Simulation summary

Compound; Space group; Theory; DOS near E_F (about ±0.2 eV) [states/eV per atom]
V2Hf2Si3Ge; Pm; LDA (VWN); 0.565